| Compound | Symmetry | Method | Shortest S–X distance (X in the first shell) [Å] | Distance from sulfur to the furthest atom in its first coordination sphere [Å] |
|---|---|---|---|---|
| Hg2SnTeSSe | P2_1 | DFT (PBEsol) | 2.481 | 2.655 |
| ZrS2Br2 | C2/m | HSE06+D3 | 2.037 | 2.037 |
| HfZrS2Se2 | Cm | HSE06+D3 | 2.526 | 2.555 |
| ordered MgS0.25Te0.75 | Cm | DFT (r2SCAN) | 2.468 | 2.560 |
| ZrHfS2Te2 | Cm | r²SCAN+D3(BJ) | 2.512 | 2.565 |
| Pt3TeS2Se3 | Cm | r²SCAN+D3(BJ) | 2.388 | 2.450 |
| sodium lead sulfide Na2Pb2S3 | C2/m | DFT (r2SCAN) | 2.668 | 3.051 |
| Y6Ge3Se2S | C2/m | DFT (r2SCAN) | 2.925 | 2.931 |
| InGeS3 | C2/m | r²SCAN+D3(BJ) | 2.223 | 2.267 |
| TiHgCu2SSe3 | Cm | DFT (r2SCAN) | 2.265 | 2.604 |
| Cd3ZnS3Te | Pm | hybrid DFT (HSE06) | 2.338 | 2.570 |
| cadmium mercury zinc sulfide CdHgZn2S4 | Cm | DFT (r2SCAN) | 2.320 | 2.552 |